Calculated properties

SevenNet-0 (machine-learned potential) predicts that La₂O₆ScY (P2₁/c) has a ΔH_f of -3.5 eV/atom.